DFT results

We ran PBEsol on the calcium lanthanum nitride Ca$_{2}$LaN$_{2}$ (R-3m, no. 166) and found that its modulus of rigidity is 17 GPa and its Young's modulus of elasticity is 45 GPa. We ran r2SCAN+rVV10 on F6 Si1 Sr1 (R-3m, no. 166) and found that its modulus of rigidity is 37 GPa and its Young's modulus of elasticity is 95 GPa. When the yttrium thorium manganese silicide Y$_{3}$ThMn$_{4}$Si$_{4}$ (P4mm, no. 99) is calculated with r2SCAN, the modulus of rigidity is 64 GPa and the Young's modulus of elasticity is 154 GPa. When the gallium telluride Ga$_{3}$Te$_{4}$ (P-43m, no. 215) is calculated with r2SCAN+rVV10, the modulus of rigidity is 6 GPa and the Young's modulus of elasticity is 17 GPa. We ran r2SCAN on huntite-type YGa$_{3}$(BO$_{3}$)$_{4}$ and found that its modulus of rigidity is 70 GPa and its Young's modulus of elasticity is 188 GPa. When Al1 N1 O2 Zn2 (Cmc2$_{1}$, no. 36) is calculated with r2SCAN, the modulus of rigidity is 66 GPa and the Young's modulus of elasticity is 175 GPa. We ran r2SCAN on the hafnium copper silicide Hf$_{3}$Cu$_{4}$Si$_{4}$ (Immm, no. 71) and found that its modulus of rigidity is 94 GPa and its Young's modulus of elasticity is 236 GPa. We ran r2SCAN+rVV10 on intermetallic Nd$_{5}$Mg$_{2}$ (C2/c, no. 15) and found that its modulus of rigidity is 16 GPa and its Young's modulus of elasticity is 41 GPa. We ran r2SCAN+rVV10 on the scandium gallium phosphide Sc$_{2}$GaP (Cmcm, no. 63) and found that its modulus of rigidity is 51 GPa and its Young's modulus of elasticity is 129 GPa. We ran r2SCAN+rVV10 on Pr2Tb3Ga4 (Pnma) and found that its modulus of rigidity is 32 GPa and its Young's modulus of elasticity is 82 GPa. We ran r2SCAN+U on double perovskite Ba$_{2}$ScSbO$_{6}$ and found that its modulus of rigidity is 101 GPa and its Young's modulus of elasticity is 248 GPa. We ran PBEsol on YNi2B2C (I4/mmm) and found that its modulus of rigidity is 80 GPa and its Young's modulus of elasticity is 211 GPa. We ran r2SCAN+rVV10 on HgZnBe2Se4 (I-42m) and found that its modulus of rigidity is 32 GPa and its Young's modulus of elasticity is 84 GPa. We ran r2SCAN+U on CuPtF6 (P-1) and found that its modulus of rigidity is 23 GPa and its Young's modulus of elasticity is 60 GPa. When the potassium iridium oxide KIr$_{2}$O$_{6}$ (P-31m, no. 162) is calculated with r2SCAN, the modulus of rigidity is 24 GPa and the Young's modulus of elasticity is 64 GPa. When N3 O1 Ti3 (I-43m, no. 217) is calculated with r2SCAN, the modulus of rigidity is 126 GPa and the Young's modulus of elasticity is 305 GPa.